{"formula": "diamond cubic Si", "sg": "Fd-3m", "case": "Bi on Si's site next to Te on Si's site, in its lowest form at each charge", "xc": "HSE06", "remark": "the pair may not be bound; a charge isn't stable at this strain", "formation energy relative to the unstrained crystal at -2% biaxial strain in the (001) plane, most stable orientation, defect charge +3, Fermi energy at the valence band edge [meV]": 725, "formation energy relative to the unstrained crystal at +2% biaxial strain in the (001) plane, most stable orientation, defect charge +3, Fermi energy at the valence band edge [meV]": 52}
{"formula": "3C-SiC", "sg": "F-43m", "case": "O on C's site next to a vacancy of Si, in its lowest form at each charge", "xc": "HSE06", "remark": "a charge isn't stable at this strain; not checked against measurements", "formation energy relative to the unstrained crystal at -2% biaxial strain in the (001) plane, most stable orientation, defect charge -1, Fermi energy at the valence band edge [meV]": -239, "formation energy relative to the unstrained crystal at +2% biaxial strain in the (001) plane, most stable orientation, defect charge -1, Fermi energy at the valence band edge [meV]": -257, "ΔE_form (+1% strain, uniaxial stress ∥ [110], q = -1, EF at VBM, most stable orientation) [meV]": -63}